r²SCAN predicts that the thallium aluminum oxide TlAlO2 in R-3c, no. 167 has a density of 7.36 g/cm³, an energy above competing phases of -12 meV/atom and a cohesive energy of 5.17 eV/atom.
r²SCAN predicts that trirutile magnesium antimonate has a density of 5.99 g/cm³, an energy above competing phases of -139 meV/atom and a cohesive energy of 4.60 eV/atom. In experiments on it, the density is 5.99 g/cm³ (byströmite, calculated from X-ray cell).
r²SCAN predicts that NaBiSe2 in C2/c has a density of 5.92 g/cm³, an energy above competing phases of 29 meV/atom and a cohesive energy of 2.93 eV/atom. When NaBiSe2 (NaCl type, disordered cations, Fm-3m) is measured, the density is 6.4 g/cm³ (powder, pycnometer).
rev-vdW-DF2 gives rhombohedral tin monotelluride a density of 6.31 g/cm³ and an energy above competing phases of -63 meV/atom. Measurements on SnTe (cubic, Fm-3m) find a density of 6.5 g/cm³ (298 K).
PBEsol predicts that Ti3Be4B4 in I4/mmm has a density of 3.82 g/cm³ and a states at Fermi level of 0.33 per eV per atom.
r²SCAN predicts that RbCs2SbO3 in P2_1, no. 4 has a density of 4.73 g/cm³, an energy above competing phases of 2 meV/atom and a cohesive energy of 3.53 eV/atom.
r2SCAN+rVV10 predicts that Li3PH2 in Pmc21 has a density of 1.39 g/cm³ and a cohesive energy of 2.69 eV/atom.
r²SCAN predicts that Na2Be2AsP in P4mm has a density of 2.86 g/cm³, an energy above competing phases of 30 meV/atom and a cohesive energy of 3.20 eV/atom.
vdW-DF3-opt2 gives ZrP2O6 in R-3, no. 148 a density of 3.05 g/cm³ and an energy above competing phases of 22 meV/atom.
r2SCAN+rVV10 predicts that the lanthanum iridium iodide La2Ir2I in P-6m2, no. 187 has a density of 9.20 g/cm³, an energy above competing phases of 13 meV/atom, a cohesive energy of 6.11 eV/atom and a states at Fermi level of 0.70 per eV per atom.
optB86b-vdW gives In3Ga2Cl7 in R3 a density of 3.32 g/cm³ and an energy above competing phases of 30 meV/atom.
r2SCAN+rVV10 gives Ni2SbTe2 in R3m, no. 160 a density of 7.71 g/cm³, a cohesive energy of 3.80 eV/atom and a states at Fermi level of 0.464 per eV per atom.
PBEsol predicts that LaRu2GaGe in I4mm has a density of 8.75 g/cm³ and a states at Fermi level of 0.42 per eV per atom.
r2SCAN+rVV10 gives the sodium barium phosphide NaBaP in P4/nmm, no. 129 a density of 3.78 g/cm³, an energy above competing phases of 22 meV/atom and a cohesive energy of 3.27 eV/atom.
r²SCAN predicts that ZnAl2S4 (zinc aluminum sulfide) in Fd-3m, no. 227 has a density of 3.27 g/cm³, an energy above competing phases of -27 meV/atom and a cohesive energy of 4.13 eV/atom. Measurements on it find a density of 3.29 g/cm³ (spinel, X-ray density).
r2SCAN+rVV10 predicts that the rubidium thallium selenide RbTlSe in P2_1/m, no. 11 has a density of 5.58 g/cm³, an energy above competing phases of 13 meV/atom and a cohesive energy of 2.84 eV/atom.